Calculated properties

At the PBEsol level, Ru6Zn5P in Immm shows a DOS near EF (about ±0.4 eV) of 1.040 states/eV per atom, a polycrystalline shear modulus in the Voigt-Reuss-Hill approximation of 72.15 GPa, a VRH Young's modulus of 193.6 GPa, a Poisson's ratio from the Hill-averaged bulk and shear moduli of 0.342, a speed of sound (longitudinal, polycrystalline) of 5.415 km/s and a polycrystalline transverse sound velocity of 2.657 km/s.